| crystal | symmetry | case | functional | result | expt. |
|---|---|---|---|---|---|
| GeSi9 | R3m, #160 | -1% uniaxial strain along [1-100] | PBE | electron effective mass 0.27 m_e | - |
| MoWS3Se | P3m1, #156 | -3% uniaxial strain along [1-100] | PET-OMat-S+D3(BJ) (machine-learned potential) | cell volume per atom 18 Å³ per atom | - |
| Ti2CO | R-3m, #166 | - | MACE-MPA-0 (machine-learned potential) | cell volume per atom 10 Å³ per atom | - |
| A-La2O3 | - | +1.6% biaxial strain in the (0001) plane | HSE06@PBE | theoretical electronic band gap 5.6 eV | unstrained La2O3 (P-3m1): band gap = 6.0 eV |
| intermetallic CaPt2Al9 | P6/mmm, #191 | +2% biaxial strain in the (0001) plane, other dimensions held | PBE | DOS near E_F (about ±0.4 eV) 0.364 states/eV per atom; elastic strain energy 11.03 meV atom⁻¹; avg. in-plane stress (+ = tension) 4.404 GPa | - |
| aluminum tantalum oxide (AlTaO4) | P-4m2, #115 | - | PBE | lattice constant a 3.413 Å; unit-cell parameter c 5.201 Å; density 7.452 g/cm^3; mean distance to the closest neighbouring atom 1.919 Å; shortest Al–X distance (X any atom) 1.920 Å | AlTaO4 (alumotantite, Pbcn): density = 7.47 g/cm³ |
| intermetallic Ni2CuAl3 | Pm, #6 | - | PW91 | DOS near E_F (about ±0.2 eV) 0.419 states/eV per atom | - |
| aluminum gallium nitride (AlGaN2) | P3m1, #156 | - | GW (G₀W₀@PBE) | theoretical lowest direct bandgap 4.040 eV | - |